With HSE06@PBE, we obtain for Cd2Zn3S5 [Cm] a calculated largest energy gap near the Fermi level of 2.506 eV and a calculated energy of the lowest unoccupied state relative to the highest occupied state of 2.506 eV.
Calculations on Na2PtH6 [Fm-3m] with r2SCAN yield a calculated largest energy gap near the Fermi level of 3.926 eV and a calculated energy of the lowest unoccupied state relative to the highest occupied state of 3.926 eV.
Calculations on Si substituting for B in a sheet of BN (25% Si) with HSEsol yield a calculated largest energy gap near the Fermi level of 1.952 eV, a calculated energy of the lowest unoccupied state relative to the highest occupied state of 1.952 eV, a net magnetic moment of the simulation cell (spin only) of 1 μ_B and a maximum spin magnetic moment on a single atom of 0.255 μ_B.
Calculations on SnSiO4 [Cmmm] with PBE+D3 yield a calculated largest energy gap near the Fermi level of 1.979 eV and a calculated energy of the lowest unoccupied state relative to the highest occupied state of 1.979 eV.
Calculations on a Si_P center in cristobalite-like BPO4 (1/5 substitution) with HSEsol yield a calculated largest energy gap near the Fermi level of 7.785 eV, a calculated energy of the lowest unoccupied state relative to the highest occupied state of 0.568 eV, a net magnetic moment of the simulation cell (spin only) of 1 μ_B and a maximum spin magnetic moment on a single atom of 0.202 μ_B.
With PBE, we obtain for Sn2GeSiO8 [Pmmm] a calculated largest energy gap near the Fermi level of 1.107 eV and a calculated energy of the lowest unoccupied state relative to the highest occupied state of 1.107 eV.
With WC, we obtain for BaMgF2Cl2 [Cm] a calculated largest energy gap near the Fermi level of 5.125 eV and a calculated energy of the lowest unoccupied state relative to the highest occupied state of 5.125 eV.
Calculations on a V_S× center (next to 2 Cd and 2 Mg) in MgCd5S3Te3 [Pm] (supercell of 24 atoms) with HSE06@PBE yield a calculated largest energy gap near the Fermi level of 1.622 eV and a calculated energy of the lowest unoccupied state relative to the highest occupied state of 1.622 eV.
With HSEsol, we obtain for InGa2N3 [P3m1] a calculated largest energy gap near the Fermi level of 1.359 eV and a calculated energy of the lowest unoccupied state relative to the highest occupied state of 1.359 eV.
Calculations on Sn3S2Se4 [Cm] with rev-vdW-DF2 yield a calculated largest energy gap near the Fermi level of 0.388 eV and a calculated energy of the lowest unoccupied state relative to the highest occupied state of 0.388 eV.
With PBE0@PBE, we obtain for a V_Zr× center in HfZrO4 [P-4m2] (supercell of 24 atoms) a calculated largest energy gap near the Fermi level of 3.449 eV, a calculated energy of the lowest unoccupied state relative to the highest occupied state of 2.265 eV, a net magnetic moment of the simulation cell (spin only) of 4 μ_B and a maximum spin magnetic moment on a single atom of 0.416 μ_B.
Experimentally, undoped SiO2 (quartz, P3121) has a band gap of 9.0 eV (approximate). Calculations on a V_O× center (site 1 of 2) in SiO2 [Pna2_1] (supercell of 24 atoms) with HSEsol yield a calculated largest energy gap near the Fermi level of 6.860 eV and a calculated energy of the lowest unoccupied state relative to the highest occupied state of 6.860 eV.
With HSE06, we obtain for Ga5Al2PAs6 [Cm] a calculated largest energy gap near the Fermi level of 1.499 eV and a calculated energy of the lowest unoccupied state relative to the highest occupied state of 1.499 eV.
Calculations on Ga4Al3As6Sb [I-4m2] with r2SCAN yield a calculated largest energy gap near the Fermi level of 1.156 eV and a calculated energy of the lowest unoccupied state relative to the highest occupied state of 1.156 eV.
Calculations on a Tl_Mg center in K2MgZnF6 [Fm-3m] (dopant: Tl, 14.3%) with r2SCAN yield a calculated largest energy gap near the Fermi level of 3.257 eV and a calculated energy of the lowest unoccupied state relative to the highest occupied state of 0.547 eV.
Calculations on Al3AsP2 [P3m1] with SCAN yield a calculated largest energy gap near the Fermi level of 1.666 eV and a calculated energy of the lowest unoccupied state relative to the highest occupied state of 1.666 eV.
Calculations on a Si_N center (next to 3 Al and 1 Sc) in ScAlN2 [P3m1] (1/18 substitution) with PBEsol yield a calculated largest energy gap near the Fermi level of 1.052 eV and a calculated energy of the lowest unoccupied state relative to the highest occupied state of 0.334 eV.
With HSE03, we obtain for stannite-type Cu2CoSnS4 a calculated largest energy gap near the Fermi level of 1.311 eV, a calculated energy of the lowest unoccupied state relative to the highest occupied state of 1.311 eV and a maximum spin magnetic moment on a single atom of 2.449 μ_B.
With HSE03, we obtain for vanadium substituting for silicon (site 1 of 2) in MgZnSi2O6 [R3] (dopant: V, 25%) (remark: doubtful) a calculated largest energy gap near the Fermi level of 2.690 eV.
With HSE06@PBE, we obtain for a Cd_Mg center (site 1 of 2) in Mg3Zn2O5 [I4/mmm] (1/15 substitution) a calculated largest energy gap near the Fermi level of 3.896 eV and a calculated energy of the lowest unoccupied state relative to the highest occupied state of 3.896 eV.
Calculations on a Zr_Sc center in half-Heusler ScPtSb (1/16 substitution) with PBEsol yield a calculated largest energy gap near the Fermi level of 0.698 eV and a calculated energy of the lowest unoccupied state relative to the highest occupied state of 0.000 eV.
Calculations on Hf2ZrMoO8 [Amm2] with WC yield a calculated largest energy gap near the Fermi level of 1.411 eV and a calculated energy of the lowest unoccupied state relative to the highest occupied state of 0.624 eV.
With rSCAN, we obtain for Ga2SeS [R3m] a calculated largest energy gap near the Fermi level of 1.604 eV and a calculated energy of the lowest unoccupied state relative to the highest occupied state of 1.604 eV.
Calculations on LaSc3N4 [Cmmm] with HSE06 yield a calculated largest energy gap near the Fermi level of 0.783 eV and a calculated energy of the lowest unoccupied state relative to the highest occupied state of 0.783 eV.